DFT results

compound	space group	system	method	result	measured
Mg3ZnGe2O8	P-3m1	-	r2SCAN	density 4.447 g/cm³; mean distance to the nearest neighbour 1.848 Å; lattice constant a 5.989 Å; lattice constant c 4.948 Å; mean distance from the Ge site to its 4 nearest neighbours 1.768 Å	-
zirconium scandium carbide (Zr4Sc2C3)	C2/m	-	r2SCAN	density 5.211 g/cm³; mean distance to the nearest neighbour 2.290 Å; lattice constant a 5.774 Å; lattice constant b 10.01 Å; lattice constant c 5.742 Å; β of the conventional cell 109.5 °	-
ordered Ta0.8Nb0.2	R-3m	-	r2SCAN	density 15.03 g/cm³; mean distance to the nearest neighbour 2.836 Å; lattice constant a 4.680 Å; lattice constant c 14.27 Å; mean distance from the Nb site to its 8 nearest neighbours 2.851 Å	-
WNi intermetallic	Cmcm	-	PBEsol	density 15.60 g/cm³; mean distance to the nearest neighbour 2.494 Å; lattice constant a 2.587 Å; lattice constant b 9.831 Å; lattice constant c 4.059 Å; mean distance from the W site to its 14 nearest neighbours 2.773 Å	-
Nb2W5 intermetallic	R-3m	-	r2SCAN	density 15.97 g/cm³; mean distance to the nearest neighbour 2.740 Å; lattice constant a 4.525 Å; lattice constant c 19.43 Å; mean distance from the Nb site to its 8 nearest neighbours 2.786 Å	-
β-AgMgSb	-	-	r2SCAN	density 6.236 g/cm³; mean distance to the nearest neighbour 2.901 Å; mean distance from Ag to its 9 nearest neighbours 3.054 Å	-
Ge7C	Cm	-	r2SCAN	density 5.438 g/cm³; mean distance to the nearest neighbour 2.237 Å; lattice constant a 14.17 Å; lattice constant b 3.819 Å; lattice constant c 6.600 Å; β of the conventional cell 117.2 °	-
rubidium zinc chloride (Rb2ZnCl4)	I4/mmm	-	r2SCAN	density 3.163 g/cm³; mean distance to the nearest neighbour 2.696 Å; lattice constant a 4.989 Å; lattice constant c 15.95 Å; mean distance from the Zn site to its 6 nearest neighbours 2.472 Å	-
Ir5RhSi4	C2/m	-	r2SCAN	density 13.91 g/cm³; mean distance to the nearest neighbour 2.411 Å; lattice constant a 12.33 Å; lattice constant b 3.987 Å; lattice constant c 6.896 Å; β of the conventional cell 124.0 °	-
TiZr4Zn3 intermetallic	P4/mmm	-	PBEsol	density 6.897 g/cm³; mean distance to the nearest neighbour 2.889 Å; lattice constant a 3.106 Å; lattice constant c 15.19 Å; mean distance from the Ti site to its 12 nearest neighbours 3.016 Å	-
ordered Zn0.5Cd0.5GeAs2	I-4	-	r2SCAN	density 5.411 g/cm³; mean distance to the nearest neighbour 2.468 Å; lattice constant a 5.819 Å; lattice constant c 11.29 Å; mean distance from the Zn site to its 4 nearest neighbours 2.478 Å	-
cubic CdO2	Pa-3	-	r2SCAN	density 6.394 g/cm³; mean distance to the nearest neighbour 1.760 Å; lattice constant a 5.313 Å; mean distance from the Cd site to its 6 nearest neighbours 2.309 Å	a = 5.313 Å (cubic)
ordered Cd2PbSe2.5Te0.5	P3m1	external pressure of 0.5 GPa	r2SCAN	density 5.868 g/cm³; mean distance to the nearest neighbour 2.733 Å; mean distance from the Pb site to its 4 nearest neighbours 2.966 Å	-
RbNaSn2Cl6	R3	-	r2SCAN	density 2.845 g/cm³; mean distance to the nearest neighbour 2.682 Å; lattice constant a 7.797 Å; lattice constant c 18.57 Å; mean distance from the Rb site to its 6 nearest neighbours 3.291 Å	-
gallium aluminum arsenide (Ga2AlAs3)	P3m1	-	r2SCAN	density 4.750 g/cm³; mean distance to the nearest neighbour 2.453 Å; lattice constant a 4.011 Å; lattice constant c 9.817 Å; mean distance from the As site to its 4 nearest neighbours 2.455 Å	-
SbInSe3	R3c	-	PBEsol	density 5.720 g/cm³; mean distance to the nearest neighbour 2.705 Å; lattice constant a 7.120 Å; lattice constant c 18.79 Å; mean distance from the Se site to its 3 nearest neighbours 2.766 Å	SbInSe3 (α, orthorhombic): density = 6.07 g/cm³